DFT-PBE gives cubic MgO2 (Pa-3) (ε_biax = +0.5% in the (110) plane) a volume per atom of 10.0 Å^3/atom.
DFT-PBEsol gives a 2D sheet of ZnBi2S4 a ⟨d_NN⟩ of 2.643 Å, an out-of-plane distance between the outermost atoms of 9.418 Å, a unit-cell parameter a of 3.877 Å and a ⟨d⟩ from the Zn site to its 6 NNs of 2.581 Å.